We ran DFT (PBE) on a neutral As vacancy in Al2AsSb (R3m) (28-atom cell, from the pure elements) and found that its formation energy E_f is 3.70 eV.

When a neutral C vacancy (next to 2 Al, 2 Hf and 2 Zr) in HfZr2AlC4 (Pmmm) (32-atom cell, from the pure elements) is calculated with PET-OMAD-S (machine-learned potential), the formation energy E_f is -0.96 eV.

When neutral interstitial Mg in Pb2Mg3As2O2 (I4/mmm) (36-atom cell, from the pure elements) is calculated with DFT (PBEsol), the formation energy E_f is 1.69 eV.

When a neutral Ta vacancy (site 1 of 2) in Ta3Nb2C5 (R-3m) (40-atom cell, from the pure elements) is calculated with DFT (PBE), the formation energy E_f is 4.25 eV.